Calculated properties

According to r2SCAN meta-GGA, an O atom (bonded to 2 In and 1 Ga; 2.42 Å from the defect) at interstitial H (charge -1; as H on metal; nearest metals In at 1.9 Å, In at 1.9 Å, Zn at 2.9 Å, Ga at 3.1 Å and Zn at 3.7 Å) in amorphous InGaZnO₄ generated with a cooling rate of 270 K/ps (remark: not checked against measurements; a learned potential made the glass; usually not the lowest form at this charge; without the cell's charged background, about 0.2 eV higher per unit of positive charge; with the core hole its sign may differ) has an O 1s binding energy shift in the initial-state approximation, relative to the O mean in the pristine film of -0.52 eV and an O 1s binding energy shift in the initial-state approximation, relative to the same atom without the defect of -0.38 eV.